Within r2SCAN+D4, AgAuPS3 (space group C2) is found to have a density of 5.47 g/cm³.